Calculated properties

Within harmonic transition-state theory on optB88-vdW//rev-vdW-DF2, the reaction SiH2Cl2* → SiHCl2* + H* on Si-terminated Mo3Si(110) precovered with 14.8 F per nm² (1.35 nm² cell) (remark: the same calculation in rev-vdW-DF2 missed its lab check on clean surfaces' barriers; the surface itself rearranges; the layer rearranges into a lower form than its reference; it may split as it lands; the layer has a lower arrangement that the search missed; counts from the reactant's rearranged layer; may include a further rebuilding of the surface) is found to have a log₁₀ of the forward rate constant kf (s⁻¹) at 200 °C of -5.0, a log₁₀ of the forward rate constant kf (s⁻¹) at 300 °C of -2.1 and a log₁₀ of the forward rate constant kf (s⁻¹) at 400 °C of 0.0. the reaction CH3NH2* → CH3* + NH2* on Si-terminated Mo5Si3(110) was studied in harmonic transition-state theory on rev-vdW-DF2 (remark: this method missed its lab check on barriers; only an estimate, as no saddle converged), where its log₁₀ of the forward rate constant kf (s⁻¹) at 200 °C equals -1.3, its log₁₀ of the forward rate constant kf (s⁻¹) at 300 °C equals 1.3, its log₁₀ of the forward rate constant kf (s⁻¹) at 400 °C equals 3.1, its log10 kb (s⁻¹ per site, unit coverages) at 300 °C equals -8.4 and its log10 of the reaction probability per gas-surface collision at 300 °C equals -6.5. loss of the cyclic CCHCHCHCHCH ligand from adsorbed Mo(cyclo-CCHCHCHCHCH) to the Mo(321) surface, leaving Mo* was studied in harmonic transition-state theory on optB88-vdW//rev-vdW-DF2 (remark: the same calculation in rev-vdW-DF2 missed its lab check on barriers; an adsorbate's ring lies on the surface, and has nearly left its metal; the barrier may be far too high, as the path may not begin at the reactant's lowest pose), where its log₁₀ of the forward rate constant kf (s⁻¹) at 200 °C equals -1.9, its log₁₀ of the forward rate constant kf (s⁻¹) at 300 °C equals 0.6 and its log₁₀ of the forward rate constant kf (s⁻¹) at 400 °C equals 2.4. Within harmonic transition-state theory on rev-vdW-DF2, the reaction TiBr4* → TiBr3* + Br* on Al-terminated γ-TiAl(110) precovered with 17.5 Al per nm² (supercell area of 1.37 nm²) (remark: this method missed its lab check on clean surfaces' barriers; may be too fast, as any rise to the separated fragments isn't counted) is found to have a log₁₀ of the forward rate constant kf (s⁻¹) at 200 °C of 11.2, a log₁₀ of the forward rate constant kf (s⁻¹) at 300 °C of 11.5, a log₁₀ of the forward rate constant kf (s⁻¹) at 400 °C of 11.7 and a log10 of the reaction probability per gas-surface collision at 300 °C of 0.0. Within harmonic transition-state theory on r2SCAN+rVV10//rev-vdW-DF2, c-[CCH(O)CH2CH2CCHCHCH]* → CHCHCCH(O)CH2CH2CCH* on Rh(100) (remark: the same calculation in rev-vdW-DF2 missed its lab check on barriers) is found to have a log₁₀ of the forward rate constant kf (s⁻¹) at 200 °C of 5.2, a log₁₀ of the forward rate constant kf (s⁻¹) at 300 °C of 6.6, a log₁₀ of the forward rate constant kf (s⁻¹) at 400 °C of 7.6 and a lg(k_rev/s⁻¹) at 300 °C of 0.7. Within harmonic transition-state theory on rev-vdW-DF2, the reaction CH3OH* → CH3* + OH* on Ir(211) precovered with 1.6 (MeCp) per nm² (1.82 nm² cell) (remark: this method missed its lab check on clean surfaces' barriers; a lower path, on which other bonds change too, may exist) is found to have a log₁₀ of the forward rate constant kf (s⁻¹) at 200 °C of -1.8, a log₁₀ of the forward rate constant kf (s⁻¹) at 300 °C of 0.8, a log₁₀ of the forward rate constant kf (s⁻¹) at 400 °C of 2.6, a log10 kb (s⁻¹ per site, unit coverages) at 300 °C of -9.9 and a log10 of the reactive uptake coefficient at 300 °C, excluding site blocking by the layer of -9.1. Within harmonic transition-state theory on r2SCAN+rVV10//rev-vdW-DF2, the dissociation of adsorbed Co(CH2CHCH2)(CO)3 into adsorbed Co(CH2CHCH)(CO)3 and H on CO-precovered Co/Si-terminated CoSi(100) (3.8 CO/nm²) (supercell area of 1.56 nm²) (remark: the same calculation in rev-vdW-DF2 missed its lab check on clean surfaces' barriers; the slab's lower magnetic state isn't used) is found to have a log₁₀ of the forward rate constant kf (s⁻¹) at 200 °C of 1.4, a log₁₀ of the forward rate constant kf (s⁻¹) at 300 °C of 3.4, a log₁₀ of the forward rate constant kf (s⁻¹) at 400 °C of 4.8, a log10 kb (s⁻¹ per site, unit coverages) at 300 °C of 0.0 and a log10 of the reactive uptake coefficient at 300 °C, excluding site blocking by the layer of 0.0. Within harmonic transition-state theory on RPBE//rev-vdW-DF2, the reaction SiH3N(CH3)2* → SiH2N(CH3)2* + H* on Si-terminated NbSi2(10-12) precovered with 16.3 F per nm² (1.53 nm² cell) (remark: the surface itself rearranges; it may split as it lands; the layer has a lower arrangement that the search missed; the layer rearranges into a higher form than its reference, and a lower one may exist; may include a further rebuilding of the surface; may be too fast, as any rise to the separated fragments isn't counted) is found to have a log₁₀ of the forward rate constant kf (s⁻¹) at 200 °C of -1.8, a log₁₀ of the forward rate constant kf (s⁻¹) at 300 °C of 0.6 and a log₁₀ of the forward rate constant kf (s⁻¹) at 400 °C of 2.3. Within harmonic transition-state theory on optB88-vdW//rev-vdW-DF2, *CHCHCHCCH + *O → *CHCCHCHC + *OH on Cu(111) (remark: the same calculation in rev-vdW-DF2 missed its lab check on barriers) is found to have a log₁₀(k1/s⁻¹), forward step, per site with θ = 1 for each adsorbed reactant, T = 200 °C of 3.3, a log₁₀(k1/s⁻¹), forward step, per site with θ = 1 for each adsorbed reactant, T = 300 °C of 5.0, a log₁₀(k1/s⁻¹), forward step, per site with θ = 1 for each adsorbed reactant, T = 400 °C of 6.2 and a log10 kb (s⁻¹ per site, unit coverages) at 300 °C of 4.3. the reaction Ru(C2H5)Cp(CO)2* → RuCp(CO)2* + C2H5* on Ru(0001) precovered with 7.5 CO per nm² (supercell area of 1.59 nm²) was studied in harmonic transition-state theory on RPBE//rev-vdW-DF2 (remark: may be too fast, as any rise to the separated fragments isn't counted; the reactant is unbound in this method, so this means little), where its log₁₀ of the forward rate constant kf (s⁻¹) at 200 °C equals 4.8, its log₁₀ of the forward rate constant kf (s⁻¹) at 300 °C equals 6.1 and its log₁₀ of the forward rate constant kf (s⁻¹) at 400 °C equals 7.1. Within harmonic transition-state theory on optB88-vdW//rev-vdW-DF2, the reaction cyclo[CCHCHCHCH]* → cyclo[CCCHCHCH]* + H* on Mo/N-terminated β-Mo2N(001) (remark: the same calculation in rev-vdW-DF2 missed its lab check on barriers) is found to have a log₁₀ of the forward rate constant kf (s⁻¹) at 200 °C of 8.1, a log₁₀ of the forward rate constant kf (s⁻¹) at 300 °C of 9.1, a log₁₀ of the forward rate constant kf (s⁻¹) at 400 °C of 9.7 and a log10 kb (s⁻¹ per site, unit coverages) at 300 °C of 7.4. the reaction NiCp(NO)* → Ni(Cp)* + NO* on Al/Ni-terminated NiAl(110) precovered with 4.3 C2H5 per nm² (supercell area of 0.94 nm²) was studied in harmonic transition-state theory on RPBE//rev-vdW-DF2 (remark: the layer rearranges into a higher form than its reference, and a lower one may exist; the barrier may be too high, as the path starts above the reactants' lowest state; may be too fast, as any rise to the separated fragments isn't counted; the reactant is unbound in this method, so this means little), where its log₁₀ of the forward rate constant kf (s⁻¹) at 200 °C equals 5.0, its log₁₀ of the forward rate constant kf (s⁻¹) at 300 °C equals 6.5 and its log₁₀ of the forward rate constant kf (s⁻¹) at 400 °C equals 7.5. the reaction AlCl3* → AlCl2* + Cl* on Al-terminated Al3Ta(110) precovered with 3.6 N(CH3)2 per nm² (1.4 nm² cell) was studied in harmonic transition-state theory on optB88-vdW//rev-vdW-DF2 (remark: the same calculation in rev-vdW-DF2 missed its lab check on clean surfaces' barriers; no saddle, and the path may rise further; may be too fast, as any rise to the separated fragments isn't counted), where its log₁₀ of the forward rate constant kf (s⁻¹) at 200 °C equals 2.7, its log₁₀ of the forward rate constant kf (s⁻¹) at 300 °C equals 4.4, its log₁₀ of the forward rate constant kf (s⁻¹) at 400 °C equals 5.6 and its log10 of the reactive uptake coefficient at 300 °C, excluding site blocking by the layer equals 0.0. Within harmonic transition-state theory on optB88-vdW//rev-vdW-DF2, the reaction NiCp(NO)* → Ni(cyclo[CCHCHCHCH])(NO)* + H* on Ni-terminated δ-Ni2Si(100) (axes b < a < c) precovered with 2.9 N(CH3)2 per nm² (supercell area of 1.05 nm²) (remark: the same calculation in rev-vdW-DF2 missed its lab check on clean surfaces' barriers; the layer rearranges into a higher form than its reference, and a lower one may exist; an adsorbate's ring lies on the surface, and has nearly left its metal; the surface itself rearranges; may be too fast, as any rise to the separated fragments isn't counted) is found to have a log₁₀ of the forward rate constant kf (s⁻¹) at 200 °C of 4.8, a log₁₀ of the forward rate constant kf (s⁻¹) at 300 °C of 6.5 and a log₁₀ of the forward rate constant kf (s⁻¹) at 400 °C of 7.7. Within harmonic transition-state theory on optB88-vdW//rev-vdW-DF2, the reaction Hf(NH)F2* → Hf(HF)NF* on Hf/N-terminated HfN(100) (remark: the same calculation in rev-vdW-DF2 missed its lab check on barriers; probably too high; no saddle, and the path may rise further) is found to have a log₁₀ of the forward rate constant kf (s⁻¹) at 200 °C of -15.2, a log₁₀ of the forward rate constant kf (s⁻¹) at 300 °C of -10.2 and a log₁₀ of the forward rate constant kf (s⁻¹) at 400 °C of -6.7. Within harmonic transition-state theory on rev-vdW-DF2, the reaction SiN(C(CH3)(NCH(CH3)2))(CH(CH3)2)* → iPr-amd* + Si* on Ni/Si-terminated NiSi(010) (axes b < a < c) (iPr-amd: N,N'-diisopropylacetamidinate) (remark: this method missed its lab check on barriers; the surface itself rearranges) is found to have a log₁₀ of the forward rate constant kf (s⁻¹) at 200 °C of 7.0, a log₁₀ of the forward rate constant kf (s⁻¹) at 300 °C of 7.9, a log₁₀ of the forward rate constant kf (s⁻¹) at 400 °C of 8.5 and a log10 kb (s⁻¹ per site, unit coverages) at 300 °C of 5.7.